First-principles data

When an O vacancy with added H near the Al2O3/Al0.25Ga0.75N(0001) interface (interface 1, Al0.25Ga0.75N (0001) (Ga face)/amorphous Al2O3, d = 0.8 Å into the Al2O3) is calculated with HSE06 hybrid DFT (remark: one site in one model; shallow levels aren't counted; the passivant doesn't stay bonded at the defect; a nearby site is lower; a lower state of another sort isn't counted), the stable charge state q at EF = EV (Al0.25Ga0.75N) is 3 e and the stable defect charge state at EF = EC of Al0.25Ga0.75N is 1 e.

When an N vacancy plus F close to the interface between Si3N4 and a polar face of Al0.25Ga0.75N (in Al0.25Ga0.75N, 3.9 Å from the metal-polar Al0.25Ga0.75N(0001)/Si3N4 interface (no. 1)) is calculated with HSE06 hybrid DFT (remark: one site in one model; shallow levels aren't counted), the stable charge state q at EF = EV (Al0.25Ga0.75N) is 2 e and the stable defect charge state at EF = EC of Al0.25Ga0.75N is 0.00 e.

When near-interface V_O, SiO2 on the polar faces of Al0.25Ga0.75N (1.8 Angstrom into the amorphous SiO2 layer from interface 2, the N-face (000-1) Al0.25Ga0.75N/SiO2 interface, site bonded to 1 Ga, 1 Si) is calculated with r2SCAN meta-GGA (remark: one site in one model; shallow levels aren't counted; the defect moves or rebonds away from this site), the stable charge state q at EF = EV (Al0.25Ga0.75N) is 2 e and the stable defect charge state at EF = EC of Al0.25Ga0.75N is 0.00 e.